First-principles data

## Tl2PtCl4Br2 in I4/mmm, (101) surface, 17.1 Å film
hybrid DFT (HSE06) results
computed VBM–CBM gap: 2.61 eV

## monoclinic InBiS in C2/m, monoclinic, two-dimensional structure, 1 ML
r2SCAN+D3(BJ)+SOC results
computed VBM–CBM gap: 1.13 eV

## RhCo2Ni in P4mm
hybrid DFT (HSE06) results
computed VBM–CBM gap: 0.00 eV

## InAl3PAs3 in P3m1, (11-20) surface, 8.1 Å film
HISS results
computed VBM–CBM gap: 2.56 eV

## B4CO4 in I-4, (110) surface, 4.0 Å film
hybrid DFT (HSE06) results
computed VBM–CBM gap: 5.17 eV

## Hf3Fe in Cmcm
DFT (r2SCAN) results
computed VBM–CBM gap: 0.00 eV

## cubic CrMn2Ni (110) surface in Fm-3m, cubic, slab thickness = 8.0 Å
DFT-PBEsol results
remark: doubtful
computed VBM–CBM gap: 0.00 eV

## monoclinic TaNb10 (100) surface in C2/m, monoclinic, slab thickness = 16.2 Å
hybrid DFT (HSE06) results
computed VBM–CBM gap: 0.00 eV

## monoclinic Zr2TaSe2S3Te in Cm, monoclinic
r2SCAN+D3(BJ) results
computed VBM–CBM gap: 0.00 eV

## Al5AsSb4 in Imm2
hybrid DFT (HSE06) results
computed VBM–CBM gap: 1.57 eV

## tetragonal NbAu4Ag (110) surface in P4/mmm, tetragonal, slab thickness = 8.1 Å
DFT (LDA) results
computed VBM–CBM gap: 0.00 eV

## HfSi2, (0001) film, about 11 Å thick, with V for the outermost Hf
hybrid DFT (HSE06) results
computed VBM–CBM gap: 0.00 eV